Calculated properties

| Crystal | Symmetry | Case | Method | Remark | Result |
|---|---|---|---|---|---|
| TiBr₂I | Ama2 | - | DFT (LDA) | - | DOS near EF (about ±0.4 eV) 1.228 states/eV per atom; maximum atom-resolved spin moment 0.001 μ_B |
| In3Al2P5 | C2/m | Si substituting for Al, 1 in 6 | hybrid DFT (HSE06) | doubtful: the cells may differ in a second way, such as a distortion that only some of them made, so their differences needn't come from the stated change | DOS near EF (about ±0.4 eV) 0.175 states/eV per atom |
| SrMgCu2 | P63/mmc | neutral Sr vacancy, 32-atom cell | DFT (LDA) | - | DOS near EF (about ±0.4 eV) 0.468 states/eV per atom |
| Ba₂PtCuZn₆ | R3̄m | Li replacing Zn, 1 in every 18 substituted | DFT (PBEsol) | - | DOS near EF (about ±0.4 eV) 0.516 states/eV per atom |
| La₂Zn₂Al₃ | P2₁/m | neutral Zn vacancy, 28-atom host supercell | DFT (LDA) | - | DOS near EF (about ±0.4 eV) 0.686 states/eV per atom |
| Mg₂TiRh₄In | P4/mmm | neutral Ti vacancy, 32-atom host supercell | hybrid DFT (HSE06) | - | DOS near EF (about ±0.4 eV) 0.309 states/eV per atom |
| Cr₂GaC MAX phase | - | Zr replacing Ga, Zr doping level: 25% | DFT (LDA) | - | DOS near EF (about ±0.4 eV) 0.886 states/eV per atom |
| Zr3Ti2Pt3 | P63/mcm | neutral Pt-on-Zr antisite, 32-atom cell | DFT (PBEsol) | - | DOS near EF (about ±0.4 eV) 1.003 states/eV per atom |
| Rh5Pt7 | C2/m | Al substituting for Pt (next to 6 Pt and 6 Rh), 1 in 21 | OFR2 | - | DOS near EF (about ±0.4 eV) 1.451 states/eV per atom |
| Zr₂AgIn | I4/mmm | - | DFT (LDA) | - | DOS near EF (about ±0.4 eV) 0.961 states/eV per atom |
| 6H-BaFeO3 | P63/mmc | Cl substituting for O (site 2 of 2), 1 in 18 | mBEEF | - | DOS near EF (about ±0.4 eV) 0.181 states/eV per atom; spin polarization P close to the Fermi level -99.39 %; total spin moment ms of the cell 19 μ_B; maximum atom-resolved spin moment 3.891 μ_B |
| ZrIrAs | P31m | - | hybrid DFT (HSE06) | doubtful: the average over energy may be far from the value at the Fermi level itself, and can even change the other way | DOS near EF (about ±0.4 eV) 0.412 states/eV per atom |
| YGaAl₂ | P4/mmm | Tl replacing Al, 1 in every 16 substituted | HISS+SOC | - | DOS near EF (about ±0.4 eV) 0.294 states/eV per atom |
| ScCo2In | P4/mmm | neutral Sc-on-In antisite, 32-atom cell | DFT (PBEsol) | - | DOS near EF (about ±0.4 eV) 0.570 states/eV per atom |
| Pd₆Au₅Al | Immm | - | hybrid DFT (HSE06) | - | DOS near EF (about ±0.4 eV) 0.223 states/eV per atom |
| Heusler FeCo2Ge | Fm-3m | Ag substituting for Fe, 1 in 8 | DFT (r2SCAN) | - | DOS near EF (about ±0.4 eV) 0.287 states/eV per atom; total spin moment ms of the cell 41.02 μ_B; maximum atom-resolved spin moment 3.086 μ_B |